Within r2SCAN ΔSCF on r2SCAN+rVV10 geometries, a Mo atom (bonded to 2 O and 2 Cl, and to 2 N of the surface) of intact adsorbed MoO2Cl2 on AlN(10-10) fully covered with Al-NH2 and N-H groups (one NH2 per top Al, one H per top N) (coverage 1.08 per nm²) (remark: not checked against measurements; less sure for a transition metal in a compound) is found to have an initial-state term of the Mo 3d5/2 BE shift against Mo with bonds to 2 O and 2 Cl in MoO2Cl2 vapour of -1.80 eV.

Within PBEsol, randomly placed Cu atoms on Ta sites in TaC (space group Fm-3m) (12.0 per 100 lattice sites, or 24% of the Ta sites) (remark: not fully relaxed) is found to have a typical nearest-neighbor distance d(Cu–Cu) of 2.89 Å, a typical nearest-neighbor distance from Cu to Ta of 2.94 Å, a typical nearest-neighbor distance from Cu to C of 2.09 Å, a typical nearest-neighbor distance d(Ta–Ta) of 3.08 Å, a typical nearest-neighbor distance from Ta to C of 2.15 Å and a typical nearest-neighbor distance d(C–C) of 3.06 Å.

Within HSE06-D3(BJ)//r2SCAN+rVV10, the etch step (*O)3SiF + HF(g) + NH3(g) → (*O)2SiF2 + *OH + NH3(g) (HF breaking the Si-O back bond, with NH3 as the proton's relay) on a-SiO2 (1.4 free OH nm⁻²) (at the Si that starts bonded to F at 1.58, O at 1.62, O at 1.64 and O at 1.66 Å, whose 1.66 Å bond breaks, 1.45 nm² cell) (remark: not checked against measurements; one patch of a glass that a learned potential made; one site of one small amorphous model; other bonds change too; the surface is metastable, as it has a lower form) is found to have an energy of the separated products relative to the separated reactants of -1.88 eV and a desorption energy of the gas-phase product of 0.58 eV.

An Al atom (bonded to H and 2 C, and to 2 O of the surface) of intact adsorbed AlHMe2 on surface-hydroxylated m-HfO2(-111) (2.3 OH_t and 2.3 OH_br per nm²) (coverage 0.76 per nm²) was studied in HSE06 ΔSCF on r2SCAN+rVV10 geometries (remark: not checked against measurements; a bond of the surface opens), where its core-level Al 2p3/2 binding-energy shift (relative to Al bonded to H and 2 C in gaseous AlHMe2) equals -1.63 eV.

Within r2SCAN with a full core hole, an O atom (neighbours Zn at 1.97 Å (which has 4 O), Zn at 2.00 Å (4 O), In at 2.12 Å (6 O), Zn at 2.19 Å (5 O)) in a-InZnO (In:Zn = 1:2) (defect-free, quenched sample 3, 1 eV broadening, energy scale calibrated to ZnO's measured peak) (remark: such values missed their lab check; a learned potential made the glass) is found to have an O K-edge onset energy (σ = 0.25 Mb) of 531.63 eV, an O K-edge absorption centroid position in the 528–548 eV window of 538.50 eV, a position of the 1st of 4 absorption peaks at the O K edge of 533.3 eV, a photon energy of O K-edge absorption peak 2 of 4 of 536.5 eV, an O K-edge XANES peak position (peak 3 of 4) of 538.9 eV and an O K-edge XANES peak energy (peak 4 of 4) of 543.7 eV.

the Si(OH)3-NHSiH3 + H2O reaction in aqueous solution (Si–N cleavage, silicon nitride cluster model) (6 further explicit waters, in pure water, associative path) was studied in PBE0-D3(BJ)/SMD//B3LYP-D4 (remark: this method missed its lab check; the change with temperature is unreliable; ωB97M-V's Si-N barriers are far below those from measured etch rates), where its log10 of the Eyring rate constant per bond (s⁻¹) in pure water at 80 °C equals 1.2 and its log10 of the Eyring rate constant per bond (s⁻¹) in pure water at 160 °C equals 1.5.

the reaction CpH* → (Cp)* + H* on Al/Cu-terminated θ-CuAl2(101) was studied in harmonic transition-state theory on rev-vdW-DF2 (remark: this method missed its lab check on barriers), where its 200 °C forward rate constant, log10(k/s⁻¹) equals 10.0, its 300 °C forward rate constant, log10(k/s⁻¹) equals 10.9, its 400 °C forward rate constant, log10(k/s⁻¹) equals 11.5, its log10 kb (s⁻¹ per site, unit coverages) at 300 °C equals 5.4 and its log10 of the reactive sticking probability at 300 °C equals -1.5.

Interstitial Cu in MgZnO2 (space group Pmc21) (an ordered alloy) was studied in DD-RSH-CAM (remark: a lower state may be missing; this method missed its lab check), where its minimum stable charge state equals 0.00 e.

Within HSE06, tungsten on the lanthanum site (W(La)) in cubic La2O3 (space group Ia-3) (on the 24d site with 6 O neighbours at a mean 2.45 Å) (remark: spin-orbit coupling matters here, and is left out; less sure for a partly filled d or f shell; r2SCAN misplaces the host's 4f levels; a charge may not be stable; the host's gap may be too narrow) is found to have a transition level ε(3+/2+) measured from the VBM of 3.27 eV, a transition level ε(3+/2+) measured down from the CBM of 1.68 eV, a transition level ε(2+/+) measured from the VBM of 3.51 eV, a transition level ε(2+/+) measured down from the CBM of 1.43 eV, a transition level ε(-/2-) measured from the VBM of 4.76 eV and a transition level ε(-/2-) measured down from the CBM of 0.18 eV.

A calcium–calcium defect pair (Ca(Ga)–Ca(Ga)) in GaN (charge -1, spin 1/2, about Cs symmetry, nucleus: Ga with 4 N at 1.94 to 1.95 Å, 4.49 Å from the atom with the most spin, mean of 2 alike) was studied in DD-PBE0 on HSE06 geometries (remark: the isotropic part lacks core polarization), where its ⁶⁹Ga isotropic hyperfine coupling equals -3.40 MHz and its ⁶⁹Ga anisotropic hyperfine parameter b (A∥ = a + 2b) equals 0.26 MHz.

Within r2SCAN, a titanium–carbon defect pair (Ti(Si)–C(i)) in 4H-SiC (space group P63mc) (4H polytype, charge -2, on the Si site with 4 C at 1.88 to 1.89 Å and the C site with 4 Si at 1.88 to 1.90 Å) is found to have a Bader charge on a single C atom at 1.0 Å from the defect centre of -1.72 e, a Bader charge on a single C atom at 1.4 Å from the defect centre of -1.72 e, a Bader charge on a single C atom at 2.3 Å from the defect centre of -2.60 e, a Bader charge on a single Si atom at 2.3 Å from the defect centre of 2.79 e, a Bader charge on a single Si atom at 2.4 Å from the defect centre of 2.75 e and a Bader charge on a single C atom at 2.6 Å from the defect centre of -2.59 e.

C2H6* → 2 CH3* on Ir(100) was studied in optB88-vdW//rev-vdW-DF2 (remark: not checked against measurements), where its energy change of the surface reaction, each species adsorbed on its own equals -0.07 eV.